An O atom (bonded to 3 In; 3.41 Å from the defect) at interstitial H (charge -1; as H on metal; nearest metals In at 1.8 Å, In at 1.9 Å, Ga at 3.1 Å, Ga at 3.2 Å and Zn at 3.4 Å) in InGaZnO$_{4}$ in the amorphous state was studied in HSE06 on r2SCAN geometries (remark: such values missed their lab check; a learned potential made the glass; usually not the lowest form at this charge; includes a lasting rearrangement of the glass), where its NQCC C_Q for ¹⁷O equals 6.55 MHz. Within HSE06-D3(BJ)//r2SCAN+rVV10, butanethiol adsorbed on amorphous Si$_{2}$N$_{2}$O functionalized with NH$_{2}$ at 1.7/nm², OH at 3.4/nm² and NH at 3.4/nm² (1.18 nm² cell) (remark: not checked against measurements; one patch of a glass that a learned potential made; the slab has a lower form) is found to have a molecular ΔE$_{ads}$ (negative for binding) of -0.80 eV. gaseous SnF2I⁺ (singlet, cation of: difluoroiodotin) was studied in ωB97X-D3(BJ), where its center-to-ligand Sn-F separation equals 1.854 Å, its Sn–I separation equals 2.515 Å, its θ(F–Sn–F) equals 107 ° and its F–Sn–I interatomic angle equals 126 °. Within RPBE//rev-vdW-DF2, SiH$_{2}$Cl* ⟶ SiH$_{2}$* + Cl* at the Si-terminated (011) facet of PtSi (lattice constants b < a < c) (remark: not checked against measurements) is found to have a Δ$_{r}$E for separately adsorbed species of -0.14 eV. Within optB88-vdW//rev-vdW-DF2, scission of surface-bound CCCHCCC into surface-bound CCHCC and C2 on the Al/Ir termination of IrAl(110) (remark: not checked against measurements) is found to have a Δ$_{r}$E for separately adsorbed species of 0.15 eV. Within r2SCAN+rVV10, the reaction SiPh(OMe)3 → C9H13O3Si* + H* (by C-H scission; SiPh(OMe)3 = trimethoxy(phenyl)silane) on bare copper(111) (1.48 nm² cell) is found to have a d$_{TS}$(C–H) of the bond cleaved in the reaction of 1.68 Å, a lower limit of the transition-state imaginary frequency of 1049 cm-1 and a zero-point energy difference between the transition state and the separated reactants of -0.20 eV. Within a mean-field microkinetic model on RPBE//rev-vdW-DF2 (worse than guessing on published processes), Rh growth on Rh(111) by thermal ALD, half-cycle A: RhCl3, half-cycle B: Zn(C2H5)2 (doses: 10 Pa for 2 s then 100 Pa for 10 s, with 5 s purges) (remark: this model missed its lab check; saturation is unsure, as dense layers rebuild the surface; unlimited, CVD-like growth from an endless supply of gas, with solid C favoured) is found to have a net Rh GPC at 200 °C of 8.0 atoms/nm², a net Rh GPC at 300 °C of 32 atoms/nm² and a net Rh GPC at 400 °C of 690 atoms/nm². The removal of one surface atom as SiF4(g) on (0001) face of low quartz (SiO$_{2}$), initially adsorbate-free and closed by Si–O–Si linkages, with HF adsorbed to an areal density of 4.9 nm⁻² (1.44 nm² cell) was studied in rev-vdW-DF2//r2SCAN+rVV10 (remark: not checked against measurements; a rebuilt layer, which a real surface needn't reach; an upper bound), where its energy of removal at the most favourable site found, using surface ligands where any are needed equals 6.77 eV. Within r2SCAN+rVV10, single Au adatom on a free-standing pristine InSe monolayer (remark: this method missed its lab check) is found to have a binding energy at the most stable site, relative to the free atom (positive = bound) of 2.23 eV and an energy of the Au atom at its global minimum site, bulk Au as reference of 1.58 eV. C at an interstitial site in monoclinic zirconia (charge +1, spin 1/2, about C1 symmetry) was studied in PBEsol on HSE06 geometries (remark: this charge is never the stable one), where its net spin magnetization summed over all C sites equals 0.49 electrons, its net spin magnetization summed over all O sites equals 0.32 electrons and its net spin magnetization summed over all Zr sites equals 0.19 electrons. Within r²SCAN, an In atom (bonded to 6 O; 3.42 Å from the defect) at an O vacancy holding one H (charge +1; as H on metal; the missing O was bonded to 4 In; nearest metals In at 2.2 Å, In at 2.2 Å, In at 2.3 Å, In at 2.3 Å and In at 3.4 Å) in amorphous In-Ga-Zn-O (In:Ga:Zn = 10:1:1) (remark: such values missed their lab check, which had only other elements; a learned potential made the glass) is found to have a QCC C_Q for In-115 of 134 MHz and an electric field gradient asymmetry parameter of 0.45. Within ωB97M-V/SMD//B3LYP-D4 with 12 explicit outer waters, the aqueous half-reaction [Ru(C3H4N2)(H2O)5]³⁺ + e⁻ ⇌ [Ru(C3H4N2)(H2O)5]²⁺ (ligand, in any protonation state: pyrazole) (remark: the method's mean absolute error on like measurements is 0.19 V) is found to have a standard half-cell reduction potential versus SHE of 0.40 V.